Simulation summary

wurtzite AlN [P63mc], Be on Al's site next to S on N's site, charge +1, spin 1/2, about Cs symmetry, nucleus: S with 1 Be at 2.04 Å and 3 Al at 2.21 to 2.30 Å, part of the defect, 3.11 Å from the atom with the most spin
functional: r2SCAN on HSE06 geometries
remark: the isotropic part lacks core polarization
isotropic ³³S hyperfine constant: 8.91 MHz
uniaxial hyperfine constant (A∥ − a)/2 of sulfur-33: 4.41 MHz

diamond cubic Si [Fd-3m], Al on Si's site next to Se on Si's site, net spin 0 μB at charge +1 and 1 μB at charge 0
functional: DFT-r2SCAN
remark: such values missed their lab check
spectral width of the emission at T = 0 K (e⁻ capture, initial q = +1): 0.06 eV
FWHM at 0 K of the luminescence from hole capture by a centre of charge 0: 0.07 eV

the reaction Mo(CH3NCH2)* → Mo* + CH3NCH2* on Si-terminated Mo3Si(110) precovered with 17.7 Si per nm², 1.35 nm² cell
functional: harmonic transition-state theory on RPBE//rev-vdW-DF2
remark: the surface itself rearranges; an adsorbed state may be short-lived; the barrier may be too high, as the path starts above the reactants' lowest state; the search may have missed a lower arrangement of the layer; only an estimate, as no saddle converged
log10 of the backward rate constant in site⁻¹ s⁻¹ at 300 °C and unit coverages: 0.4

substitutional Si on the C site near the interface of SiO$_2$ on the polar faces of 4H-SiC, model 3, SiO$_2$ on silicon-face (0001) 4H-SiC, site in the SiC 6.4 Å away from interface 1, with 4 nearest-neighbour Si
functional: DFT-r2SCAN
remark: one site in one model; the same calculation in HSE06 missed its lab check
effective U for charge state +1: 0.39 eV

ZrCl$_4$-adsorbed slab of hydroxylated tetragonal SrTiO$_3$(001), SrO-ended, with 3.3/nm² OH bridging pairs of Sr and 3.3/nm² lattice OH, intact molecule, surface coverage 0.83 nm^-2
functional: r2SCAN+rVV10
remark: the real surface's reconstruction is left out; the surface is metastable, as it has a lower form; a bond of the surface opens
net atoms-in-molecules (Bader) charge on the adsorbate: -0.39 e
vacuum energy level shift on adsorption: 2.42 eV

a bilayer of GaSe-type GaInS2 (S-In-Ga-S from the bottom) on GaSe in AbbA CbbC stacking, sites lettered from the bottom, anions in capitals, strained to a common lattice
functional: rev-vdW-DF2
remark: not checked against measurements
electrostatic potential of the top vacuum region relative to the bottom one: 232.4 mV
ω$_{shear}$ (rigid layers): 14.5 1/cm
rigid-layer breathing mode frequency: 25.5 1/cm

clean MgO(100), ligand transfer O* + Hacnac → O-H* + acnac* (acnac = 4-iminopent-2-en-2-olate), which hands acnac to a top Mg atom (originally bonded to 5 O), 1.41 nm^2 surface supercell
functional: ωB97M-V//r2SCAN+rVV10
remark: not checked against measurements; the ligand ends on another atom
forward activation barrier starting from the adsorbed reactant: 0.49 eV
transition-state energy vs. reactants at infinite separation: -0.67 eV
reverse reaction barrier: 0.19 eV
maximum energy climb along the reaction path, from any state to a later one: 0.49 eV

In-Ga-O in the amorphous phase (In:Ga at. ratio 1:1), In atom (neighbours O at 2.10, 2.12, 2.13, 2.13 and 2.20 Å; nearest metal Ga at 2.95 Å; 2.36 Å from the defect) at an O vacancy (charge +2; the missing O was bonded to 1 In and 2 Ga; nearest metals Ga at 1.9 Å, Ga at 2.1 Å, In at 2.4 Å, In at 3.4 Å and In at 3.6 Å)
functional: r2SCAN ΔSCF
remark: not checked against measurements; a learned potential made the glass; without the cell's charged background, about 0.2 eV higher per unit of positive charge
In 3d core-level shift (CLS) from the mean In binding energy in the pristine film: 0.62 eV

splitting of chemisorbed CH$_3$CH(CH$_3$)NCHCH into adsorbed CH$_3$C(CH$_3$)NCHCH and a hydrogen adatom on Al-terminated NiAl(100)
functional: harmonic transition-state theory on optB88-vdW//rev-vdW-DF2
remark: the same calculation in rev-vdW-DF2 missed its lab check on barriers
log10 k$_f$(200 °C) in s⁻¹: 4.8
log10 k$_f$(300 °C) in s⁻¹: 6.1
log10 k$_f$(400 °C) in s⁻¹: 7.0
log10 of the backward rate constant in site⁻¹ s⁻¹ at 300 °C and unit coverages: 6.7

gaseous CFCl3, name: trichlorofluoromethane
functional: binary-encounter-Bethe (BEB) theory on G0W0 levels//ωB97X-D3(BJ)
remark: not checked against measurements
ionization rate constant K$_{iz}$ for Maxwellian electrons at T$_e$ = 2 eV: 1.5e-16 m³/s
ionization rate constant K$_{iz}$ for Maxwellian electrons at T$_e$ = 3 eV: 1.6e-15 m³/s
ionization rate constant K$_{iz}$ for Maxwellian electrons at T$_e$ = 5 eV: 1.3e-14 m³/s
ionization rate constant K$_{iz}$ for Maxwellian electrons at T$_e$ = 10 eV: 7.6e-14 m³/s

adsorbed C$_2$H$_5$ layer on ZrAl$_3$(110) (D0₂₃ structure, Al-terminated), cell cross-section 1.47 nm^2
functional: rev-vdW-DF2
remark: not checked against measurements; the surface itself rearranges; may be far too high, as forms that rebuild the surface were set aside
average formation energy per adsorbate at a coverage of 7.5 nm⁻², relative to gas-phase CH$_4$ and H$_2$: 1.32 eV

amorphous In-Ga-Zn oxide (In:Ga:Zn = 3:1:1), In atom (bonded to 6 O; 3.58 Å from the defect) at interstitial H (charge +1; as a hydroxyl; nearest metals Zn at 2.3 Å, Zn at 2.5 Å, In at 2.6 Å, In at 2.8 Å and In at 2.8 Å)
functional: LAK on r2SCAN geometries
remark: such values missed their lab check, which had only other elements; a learned potential made the glass; includes a lasting rearrangement of the glass
QCC C_Q for In-115: -154 MHz

gaseous BiCl2, name: bismuth dichloride
functional: binary-encounter-Bethe (BEB) theory on G0W0 levels//ωB97X-D3(BJ)
remark: not checked against measurements
total electron impact ionisation cross-section at 70 eV: 12.0 Å²
total electron impact ionisation cross-section at 100 eV: 11.1 Å²
total electron impact ionisation cross-section at 200 eV: 8.24 Å²
total electron impact ionisation cross-section at 500 eV: 4.58 Å²
total electron impact ionisation cross-section at 1000 eV: 2.71 Å²

splitting of a free TaFCl$_4$ molecule into neutral TaCl$_4$ and F fragments
functional: CCSD(T)//ωB97X-D3(BJ)
remark: not checked against measurements
BDE at 0 K: 5.36 eV

1T-HfS$_2$ [No. 164], Mn on the Hf site
functional: DFT-HSE06
remark: this charge state isn't settled
shortest Mn–S separation, defect charge +1: 2.38 Å
distance of the Mn atom from the lattice site, charge +1: 0.02 Å
shortest Mn–S separation, defect charge 0: 2.40 Å
distance of the Mn atom from the lattice site, charge 0: 0.01 Å
shortest Mn–S separation, defect charge -1: 2.39 Å
distance of the Mn atom from the lattice site, charge -1: 0.00 Å

monoclinic ZrO$_2$ [No. 14], Si-Si pair (Si$_\text{Zr}$–Si$_\text{Zr}$), charge -1, spin 1/2, about C1 symmetry, nucleus: Zr with 7 O at 2.03 to 2.31 Å, 5.79 Å from the atom with the most spin
functional: DFT-HSE06
remark: not checked against measurements; this charge is never the stable one
⁹¹Zr nuclear quadrupole coupling constant (NQCC): -26.8 MHz
quadrupolar asymmetry parameter η$_Q$: 0.59

cobalt silicide (CoSi) [No. 198], migration of the H interstitial
functional: RPBE on rescaled r2SCAN geometries
remark: not checked against measurements; one hop wasn't confirmed by a DFT saddle, so a barrier may be higher
activation barrier for 3D migration neglecting zero-point vibrational energy: 0.86 eV
energy barrier to diffusion in 3D with zero-point vibrational energy from r2SCAN: 0.86 eV

rs-GaN with 16.7 cation% Mg and 8.33 cation% Ta, zero pressure, one Ga$_{36}$Mg$_8$Ta$_4$N$_{48}$ SQS
functional: r2SCAN+rVV10
remark: this method missed its lab check
energy difference from the wurtzite phase, E − E$_{wurtzite}$: 540.6 meV per formula unit

hexagonal GaN, P-F pair (P$_\text{N}$–F$_\text{i}$), M$_{tot}$ = 1 μ_B at q = +2, M$_{tot}$ = 0 μ_B at q = +1, metastable state at q = +1
functional: HSE06 + one-dimensional multiphonon theory
remark: it has rearranged away from the named sites; one charge is never the lowest (negative U); depends on where the coupling is taken; such values missed their lab check badly, and real capture can be far faster
hole capture cross section by direct multiphonon emission at 300 K for the defect in charge state +1: 2.5e-20 cm²
hole capture cross section by direct multiphonon emission at 150 K for the defect in charge state +1: 1.3e-21 cm²
hole capture cross section by direct multiphonon emission at 450 K for the defect in charge state +1: 1.6e-19 cm²
direct multiphonon hole capture coefficient at 300 K for the defect in charge state +1: 2.5e-13 cm³/s
E$_a$ of the hole-capture cross-section σ$_p$(T) around 300 K (initial charge state q = +1): 0.12 eV

pristine Al(111), band of the antisymmetric N-C stretch of CH3 bonded to N (mixed with the rock of CH3 bonded to N; the higher in wavenumber of 2 such; 4 modes per cell) at the reacting site after the step Hf(NMe2)4 → Hf(NMe2)3* + NMe2*, supercell cross-section 1.1 nm²
functional: r2SCAN+rVV10
remark: such values missed their lab check in r2SCAN+rVV10; the product may have lower forms
harmonic band position averaged over modes with intensities as weights: 1158 1/cm

Ti-Al compound TiAl$_3$ [No. 139], I in an interstitial position, I_Al plus the kicked-out Al atom, p_HI = p_H$_2$ = 1 bar, competing compounds not considered
functional: RPBE on rescaled r2SCAN geometries
remark: not checked against measurements; the lowest interstitial has a host atom off its site, which may take a high barrier to reach; a lower, broken-up form of the interstitial isn't counted
common logarithm of the equilibrium I-to-host atom ratio in solid solution at 100 °C: -76.4
common logarithm of the equilibrium I-to-host atom ratio in solid solution at 400 °C: -44.7
common logarithm of the equilibrium I-to-host atom ratio in solid solution at 800 °C: -29.9

α-cristobalite SiO2(101) with 4.9 single silanols per nm², those unreacted O-H bonds that were held in place (5 per cell) around the step O-H* + GaMe3 → O-GaMe2* + CH4, 1.6 nm² cell
functional: finite-field PBEsol
remark: not checked against measurements; the product may have lower forms; each bond is taken as a local mode
total infrared stretching intensity after the reaction step, polarised perpendicular to the surface: 29 km/mol

amorphous In-Ga-Zn oxide (In:Ga:Zn = 1:3:6), Ga atom (bonded to 5 O; 3.13 Å from the defect) at interstitial H (charge -1; as H on metal; nearest metals Zn at 1.7 Å, Zn at 1.8 Å, Zn at 1.9 Å, Zn at 2.4 Å and Ga at 3.1 Å)
functional: DFT-r2SCAN
remark: not checked against measurements; a learned potential made the glass; usually not the lowest form at this charge; includes a lasting rearrangement of the glass; without the cell's charged background, about 0.2 eV higher per unit of positive charge; with the core hole its sign may differ
initial-state ΔBE(Ga 1s) vs. the Ga mean in the defect-free film: -0.09 eV
defect-induced initial-state shift in the Ga 1s binding energy of the same atom: 0.00 eV

Ir monomer at a close-packed step on Ag(100)
functional: transition-state theory on RPBE with r2SCAN+rVV10's prefactor
remark: the same calculation in r2SCAN+rVV10 missed its lab check on barriers; the adatom is metastable, as it's lower once it enters or rearranges the surface; the prefactor is assumed, and may be tenfold off
rate constant k(25 °C) per path for descent of the step by the exchange mechanism: 4.7e+08 s⁻¹
rate constant k(100 °C) per path for descent of the step by the exchange mechanism: 2.8e+09 s⁻¹
rate constant k(250 °C) per path for descent of the step by the exchange mechanism: 2.2e+10 s⁻¹
rate constant k(400 °C) per path for descent of the step by the exchange mechanism: 6.7e+10 s⁻¹

Si$_{44}$O$_{66}$ model of amorphous SiOₓ with x = 1.5, one triplet O2 molecule, deepest energy well in a single cell, centered 3.03 Å from the closest atom of the undisturbed matrix, with a closest O–O contact of 3.10 Å
functional: r2SCAN on r2SCAN+rVV10 geometries
remark: not checked against measurements; the glass is a bond-switching model; the search can miss sites where the gas takes an electron or reacts
binding energy of the dissolved species in the host (free gas as zero, negative if bound): -0.11 eV

monoclinic Ga$_2$O$_3$, C-vacancy pair (C$_\text{O}$–V$_\text{O}$), 3-fold Ga-coordinated O site (mean distance 1.91 Å) and 4-fold Ga-coordinated O site (mean distance 2.01 Å), total magnetic moment 0 μB for q = +2 and 1 μB for q = +1, metastable configuration for q = +2
functional: DFT-r2SCAN
remark: one charge is never the lowest (negative U); such energies were too low in their lab check
vertical photoluminescence energy for electron capture at charge +2: 1.26 eV
vertical electron photoionization energy of the defect in charge state +1: 2.94 eV

tungsten carbide (WC) [No. 187], WC-type, [2$\bar{1}$$\bar{1}$0] tension under a constant hydrostatic tensile stress of 2 GPa, other stress components relaxed, stress and strain relative to the hydrostatic state
functional: DFT-r2SCAN
enthalpy change ΔH at a tensile strain of 15%: 326.5 meV/atom
enthalpy change ΔH at a tensile strain of 17.5%: 419.2 meV/atom
enthalpy change ΔH at a tensile strain of 20%: 516.3 meV/atom
enthalpy change ΔH at a tensile strain of 22.5%: 615.9 meV/atom
enthalpy change ΔH at a tensile strain of 25%: 715.6 meV/atom
enthalpy change ΔH at a tensile strain of 27.5%: 813.7 meV/atom

reaction iPr-amd* → CH3CH(CH3)NCCH3* + CH3CH(CH3)N* on Al/Cu-terminated θ-CuAl2(101), iPr-amd: N,N'-diisopropylacetamidinate
functional: optB88-vdW//rev-vdW-DF2
remark: not checked against measurements
energy change of the surface reaction, each species adsorbed on its own: -0.53 eV

In-Zn-O in the amorphous phase (In:Zn at. ratio 1:2), Zn atom (bonded to 4 O at 1.92 to 2.04 Å) (the lower in coupling of 2 such), pristine structure from quench run 7
functional: LAK on r2SCAN geometries
remark: such values missed their lab check; a learned potential made the glass
⁶⁷Zn quadrupolar coupling constant C_Q: 9.6 MHz

diffusion of the pair of substitutional Mo and a vacancy on Ti sites along the (011) twin boundary in C54 TiSi2, lattice parameters labelled so that a < b < c
functional: DFT-r2SCAN
remark: not checked against measurements
migration barrier along [01$\bar{1}$]: 4.44 eV

aqueous cleavage of the Ge-O bond of Ge(GeH3)3-OGeH3 (a cluster model of germanium's native oxide) by HF with H3O⁺, with 3 extra water molecules treated explicitly, 1 mol L⁻¹ preassembled etchant, via an associative pathway
functional: ωB97M-V/SMD//B3LYP-D4
remark: this method missed its lab check; the change with temperature is unreliable
effective activation Gibbs energy at 80 °C (maximum rise above the lowest preceding minimum, reactants included): 19.2 kJ mol⁻¹
log₁₀(k$_{TST}$/s⁻¹) per bond (80 °C, [preassociated etchant] = 1 M): 10.0

bare Ni(111) surface, N atom (in C6H18N3Ti; bonded to 2 C and Ti, and to Ni of the surface) of the adsorbed product of the step Ti(NMe2)4 → Ti(NMe2)3* + NMe2*, areal coverage of 1.20 per square nanometer
functional: PBEsol ΔSCF on r2SCAN+rVV10 geometries
remark: not checked against measurements; the product may have lower forms
N 1s binding energy shift with respect to N bound to 2 C and one Ti in gas-phase TDMAT (work function of the adsorbate-free surface added): 0.79 eV